Simulation summary

## adsorbed layer of F atoms on Al-terminated Al3Ti(110), 1.4 nm² cell
rev-vdW-DF2 results
remark: not checked against measurements
ΔEf per adsorbate at 0.7 nm^-2 vs. F2(g), mean: -4.21 eV

## an adlayer of atomic N on Si-terminated NbSi2(10-12), 1.53 nm² cell
r2SCAN+rVV10//rev-vdW-DF2 results
remark: not checked against measurements; the surface itself rearranges; lies above a mixture of thinner and denser layers in rev-vdW-DF2
ΔEf per adsorbate at 7.8 nm^-2 vs. N2(g), mean: -0.99 eV
ΔEf per adsorbate at 9.8 nm^-2 vs. N2(g), mean: -0.92 eV

## C adlayer on the Ru(10-11) surface, 0.93 nm² cell
optB88-vdW//rev-vdW-DF2 results
average formation energy per adsorbed species at 1.1 per square nanometre, relative to CH4 and H2 in the gas phase: 0.63 eV
average formation energy per adsorbed species at 4.3 per square nanometre, relative to CH4 and H2 in the gas phase: 0.87 eV
average formation energy per adsorbed species at 5.4 per square nanometre, relative to CH4 and H2 in the gas phase: 1.05 eV
average formation energy per adsorbed species at 7.6 per square nanometre, relative to CH4 and H2 in the gas phase: 1.33 eV

## NH2/Mo(111), 1.2 nm² cell
RPBE//rev-vdW-DF2 results
average formation energy per adsorbed species at 0.8 per square nanometre, relative to NH3 and H2 in the gas phase: -0.77 eV
average formation energy per adsorbed species at 3.3 per square nanometre, relative to NH3 and H2 in the gas phase: -0.74 eV
average formation energy per adsorbed species at 5.8 per square nanometre, relative to NH3 and H2 in the gas phase: -0.72 eV
average formation energy per adsorbed species at 7.5 per square nanometre, relative to NH3 and H2 in the gas phase: -0.66 eV
average formation energy per adsorbed species at 9.2 per square nanometre, relative to NH3 and H2 in the gas phase: -0.53 eV
average formation energy per adsorbed species at 11.6 per square nanometre, relative to NH3 and H2 in the gas phase: -0.28 eV

## CH3O/Rh(211), 1.07 nm² cell
RPBE//rev-vdW-DF2 results
remark: the surface itself rearranges
adlayer formation energy per adsorbate at 10.3 nm⁻², from CH4(g), H2O(g) and H2(g): 2.22 eV

## C(ads) layer on Si/Ti-terminated TiSi2(131) (C54 structure with a < b < c), 1.11 nm² cell
r2SCAN+rVV10//rev-vdW-DF2 results
remark: not checked against measurements; the surface itself rearranges; lies above a mixture of thinner and denser layers in rev-vdW-DF2; may be far too high, as forms that rebuild the surface were set aside
average formation energy per adsorbed species at 9.0 per square nanometre, relative to CH4 and H2 in the gas phase: 2.09 eV

## adsorbed layer of Co atoms on Si-terminated CoSi2(111), 1.12 nm² cell
RPBE//rev-vdW-DF2 results
remark: not checked against measurements
adsorbate formation energy averaged over the layer, 0.9 nm⁻², taking Co(s) as the zero of energy for Co: -0.38 eV
adsorbate formation energy averaged over the layer, 2.7 nm⁻², taking Co(s) as the zero of energy for Co: -0.24 eV
adsorbate formation energy averaged over the layer, 5.4 nm⁻², taking Co(s) as the zero of energy for Co: -0.09 eV
adsorbate formation energy averaged over the layer, 8.1 nm⁻², taking Co(s) as the zero of energy for Co: 0.03 eV

## CH3C/Cu(111), 0.9 nm² cell
rev-vdW-DF2 results
average formation energy per adsorbed species at 1.1 per square nanometre, relative to CH4 and H2 in the gas phase: 2.84 eV
average formation energy per adsorbed species at 2.2 per square nanometre, relative to CH4 and H2 in the gas phase: 2.81 eV
average formation energy per adsorbed species at 3.3 per square nanometre, relative to CH4 and H2 in the gas phase: 2.80 eV
average formation energy per adsorbed species at 4.4 per square nanometre, relative to CH4 and H2 in the gas phase: 2.78 eV
average formation energy per adsorbed species at 5.5 per square nanometre, relative to CH4 and H2 in the gas phase: 2.84 eV
average formation energy per adsorbed species at 6.7 per square nanometre, relative to CH4 and H2 in the gas phase: 2.90 eV